First-principles data

Task: estimate the GGA-PBEsol result for Pt<sub>3</sub>ZrO [Pm-3m].
Answer: lowest zone-centre optic mode frequency (negative when imaginary) -84.22 cm^-1

Task: estimate the SevenNet-l3i5 (machine-learned potential) result for Hf<sub>6</sub>CdBi<sub>2</sub> [P-62m] (remark: doubtful: it relaxed to a cell whose proportions differ from the given one's by over 8%).
Answer: lowest zone-centre optic mode frequency (negative when imaginary) 51.03 cm^-1

Q: What does r²SCAN give for YTa<sub>7</sub>O<sub>19</sub> [P-6c2] (+1.5% equibiaxial strain in (0001), other strain components zero)?
A: The lowest zone-centre optic mode frequency (negative when imaginary) is 41.42 cm^-1, the orientationally averaged electronic relative permittivity ε<sub>r</sub>,∞ is 5.077, the long-wavelength index of refraction (isotropic average) is 2.253 and the extraordinary minus ordinary refractive index is 0.040.

Q: What does MACE-MPA-0 (machine-learned potential) give for Y<sub>2</sub>CuAgSe<sub>4</sub> [Pm]?
A: The lowest zone-centre optic mode frequency (negative when imaginary) is 47.94 cm^-1.

Q: What does GGA-PBEsol give for Ta<sub>5</sub>Au<sub>3</sub> [P4/mmm]?
A: The lowest zone-centre optic mode frequency (negative when imaginary) is 37.16 cm^-1.

Task: estimate the PET-OMat-S (machine-learned potential) result for Na5Co2S4Br [I4mm].
Answer: lowest zone-centre optic mode frequency (negative when imaginary) 56.88 cm^-1

Task: estimate the GGA-PBEsol result for Y2Cr2B3 [C2/m].
Answer: lowest zone-centre optic mode frequency (negative when imaginary) 125.8 cm^-1

Q: What does PET-MAD-S 1.6 (machine-learned potential) give for InSeS [P2<sub>1</sub>/c]?
A: The lowest zone-centre optic mode frequency (negative when imaginary) is 43.88 cm^-1.

Task: estimate the r²SCAN result for Ce<sub>2</sub>FeNiN [P4/mmm].
Answer: lowest zone-centre optic mode frequency (negative when imaginary) -70.08 cm^-1

Task: estimate the DFT-LDA result for antiperovskite Cu4N [Pm-3m].
Answer: lowest zone-centre optic mode frequency (negative when imaginary) 87.92 cm^-1

Task: estimate the HSE result for BiIrTi6 [No. 200].
Answer: lowest zone-centre optic mode frequency (negative when imaginary) 98.51 cm^-1

Task: estimate the r²SCAN result for Ru<sub>7</sub>Si<sub>2</sub>O<sub>12</sub> [C2/c] (same cell size and shape as Fe<sub>7</sub>Si<sub>2</sub>O<sub>12</sub>) (remark: doubtful: the cells may be in different spin or electronic states, so their differences needn't come from the stated change).
Answer: lowest zone-centre optic mode frequency (negative when imaginary) -77.62 cm^-1

Task: estimate the PET-OMat-S (machine-learned potential) result for TiCo8 [I4/mmm].
Answer: lowest zone-centre optic mode frequency (negative when imaginary) 147.2 cm^-1

Task: estimate the PET-OMat-S (machine-learned potential) result for CuGa<sub>4</sub>AlTe<sub>8</sub> [P-42m].
Answer: lowest zone-centre optic mode frequency (negative when imaginary) 42.30 cm^-1

Q: What does PET-OMat-S (machine-learned potential) give for Ca2FeIr4Ge3 [P-4m2]?
A: The lowest zone-centre optic mode frequency (negative when imaginary) is 50.81 cm^-1.

Q: What does HSE give for PdAuCu<sub>2</sub>In<sub>8</sub> [I4/mmm]?
A: The lowest zone-centre optic mode frequency (negative when imaginary) is 65.37 cm^-1.

Task: estimate the MACE-MPA-0 (machine-learned potential) result for Zr<sub>3</sub>SnN [Cmcm].
Answer: lowest zone-centre optic mode frequency (negative when imaginary) 86.34 cm^-1

Task: estimate the CHGNet 0.3.0+D3(BJ) (machine-learned potential) result for Ag2ZrWO6 [R3].
Answer: lowest zone-centre optic mode frequency (negative when imaginary) 42.23 cm^-1

Q: What does GGA-PBEsol give for V2Ru [P-3m1]?
A: The lowest zone-centre optic mode frequency (negative when imaginary) is 205.8 cm^-1.

Q: What does GGA-PBEsol give for Pt<sub>2</sub>Ge<sub>3</sub> [P6<sub>3</sub>/mmc]?
A: The lowest zone-centre optic mode frequency (negative when imaginary) is 15.01 cm^-1.

Task: estimate the Stillinger-Weber (force field) result for Cd6SSeTe4 [P3m1].
Answer: lowest zone-centre optic mode frequency (negative when imaginary) 27.95 cm^-1

Q: What does BEEF-vdW give for Mg2InN [R-3m]?
A: The lowest zone-centre optic mode frequency (negative when imaginary) is 44.41 cm^-1.

Task: estimate the MACE-MPA-0 (machine-learned potential) result for Zr3PtNiMnAl3 [P-6].
Answer: lowest zone-centre optic mode frequency (negative when imaginary) 92.82 cm^-1

Q: What does PET-OMat-S (machine-learned potential) give for Cr<sub>5</sub>Ir [P4/mmm]?
A: The lowest zone-centre optic mode frequency (negative when imaginary) is 98.53 cm^-1.